Calculated properties

When Ni 5-mer on Si(111) with a complete CH$_{3}$ termination of one CH$_{3}$ on every top Si atom (lowest form found, unreacted with the surface) is calculated with PBEsol (remark: the same calculation in r2SCAN+rVV10 missed its lab check; an atom lies within the surface; the lowest form lies wholly beneath the top layer; a larger cell may hold a lower, longer shape), the binding energy per atom relative to isolated adatoms (positive = bound) is 0.29 eV, the energy required to detach a single atom from the cluster onto the bare surface as an isolated adatom is 0.40 eV, the per-atom energy with the bulk metal as zero is 0.20 eV and the splitting energy into 3-atom + 2-atom adsorbed clusters is 0.86 eV.
When a 5-atom Sb cluster on monolayer MoSe2 (lowest form found, unreacted with the surface) is calculated with rev-vdW-DF2 (remark: the same calculation in r2SCAN+rVV10 missed its lab check), the binding energy per atom relative to isolated adatoms (positive = bound) is 2.11 eV, the energy required to detach a single atom from the cluster onto the bare surface as an isolated adatom is 1.57 eV, the per-atom atomization energy of the supported cluster, to free atoms and the bare surface is 2.43 eV and the splitting energy into 3-atom + 2-atom adsorbed clusters is 2.11 eV.
We ran r2SCAN+rVV10 on Pd5 adsorbed on single-layer 1T-SnS$_{2}$ (lowest form found, unreacted with the surface) (remark: this method missed its lab check; rests on an intact structure that is metastable against reacting with the surface; the flat form isn't level) and found that its binding energy per atom relative to isolated adatoms (positive = bound) is -0.24 eV, its energy required to detach a single atom from the cluster onto the bare surface as an isolated adatom is -0.12 eV, its per-atom atomization energy of the supported cluster, to free atoms and the bare surface is 3.35 eV and its splitting energy into 3-atom + 2-atom adsorbed clusters is 0.33 eV.
When 5-atom Mg cluster on the Ag(111) surface (lowest form found, unreacted with the surface) is calculated with RPBE (remark: the same calculation in r2SCAN+rVV10 missed its lab check), the binding energy per atom relative to isolated adatoms (positive = bound) is 0.22 eV, the energy required to detach a single atom from the cluster onto the bare surface as an isolated adatom is 0.40 eV, the per-atom energy with the bulk metal as zero is 0.22 eV, the per-atom atomization energy of the supported cluster, to free atoms and the bare surface is 1.12 eV and the splitting energy into 3-atom + 2-atom adsorbed clusters is 0.47 eV.
We ran RPBE on Sb_2/NiSi(010), bare surface, Pnma with b < a and b < c (lowest form found, including any reaction with the surface) (remark: the same calculation in r2SCAN+rVV10 missed its lab check; may include a change of the surface itself; it reacts with the surface, and a lower structure may well be missing; the thin slab distorts; the surface is metastable, as it has a lower form) and found that its binding energy per atom relative to isolated adatoms (positive = bound) is 0.01 eV.